DFT results

Task: estimate the r2SCAN+D3(BJ) result for neutral titanium on the iodine site in TiBr$_{2}$I (Ama2) (calculated in a cell of 32 atoms) (remark: doubtful).
Answer: net spin magnetic moment per cell 5.356 μB

Task: estimate the DFT (PBEsol) result for substitutional chlorine on the carbon site (site 1 of 2) in Zr$_{4}$NiC$_{3}$ (P6$_{3}$/mmc) (substitution level 1/18).
Answer: substitutional energy 0.13 eV

Task: estimate the r2SCAN meta-GGA result for substitutional copper on the magnesium site in BaMgF$_{4}$ (Cmc2$_{1}$) (substitution level 1/4).
Answer: substitutional energy 5.94 eV

Task: estimate the AM05 result for substitutional iron on the tungsten site in alpha-WC (substitution level 1/18) (remark: doubtful: the average over energy may be far from the value at the Fermi level itself, and can even change the other way).
Answer: D(E) averaged from about 0.4 eV below to about 0.4 eV above E$_{F}$ 0.176 states/eV per atom

Task: estimate the HISS result for Sr$_{2}$Cu$_{2}$Zn (Immm).
Answer: calculated bandgap 0.00 eV

Q: What does HSE06 hybrid DFT give for a neutral missing molybdenum atom (3-fold site) in Ta$_{3}$Mo$_{3}$Al$_{2}$C$_{4}$ (P-3m1) (48-atom simulation cell, with respect to the elemental phases) (remark: doubtful: it includes the strain energy of another functional's geometry)?
A: The formation energy is 1.22 eV.

Task: estimate the PET-OMat-S (machine-learned potential) result for VPd (P4/nmm).
Answer: atomic volume 14.4 Å^3/atom

Q: What does revTPSS give for a two-dimensional (2D) nanosheet of W$_{2}$SeTe$_{3}$ (P2$_{1}$/m) (2 monolayers)?
A: The EA is 3.60 eV.